DFT results

Q: What does r²SCAN+U give for CaCu2O4 (space group I4_1/a)?
A: The density is 5.02 g/cm³ and the energy above competing phases is -81 meV/atom.

Q: What does r²SCAN+rVV10 give for La4ZnTe3 (space group Pm-3m)?
A: The density is 6.29 g/cm³, the energy above competing phases is 34 meV/atom, the cohesive energy is 4.69 eV/atom and the states at Fermi level is 0.59 per eV per atom.

Q: What does r2SCAN give for Ba2TiVS6 (space group P-3m1)?
A: The density is 4.15 g/cm³, the energy above competing phases is 28 meV/atom and the cohesive energy is 4.90 eV/atom.

Task: estimate the r2SCAN result for ThMn4Al8 (space group I4/mmm).
Answer: density 5.34 g/cm³, energy above competing phases -5 meV/atom, cohesive energy 4.01 eV/atom and states at Fermi level 0.44 per eV per atom

Task: estimate the LDA result for Ti2V3C4 (space group C2/m).
Answer: density 5.58 g/cm³, energy above competing phases 31 meV/atom and states at Fermi level 0.42 per eV per atom

Q: What does r2SCAN give for Li2Mg6Al (space group Fmmm)?
A: The density is 1.68 g/cm³, the energy above competing phases is 31 meV/atom, the cohesive energy is 1.92 eV/atom and the states at Fermi level is 0.31 per eV per atom.

Q: What does r2SCAN give for CuPtSbS2 (space group Cmc2_1)?
A: The density is 7.71 g/cm³, the energy above competing phases is -24 meV/atom and the cohesive energy is 4.06 eV/atom.

Task: estimate the PBEsol result for Ba15Sn8MoTe24 (space group P1).
Answer: density 5.62 g/cm³, energy above competing phases 116 meV/atom and states at Fermi level 0.25 per eV per atom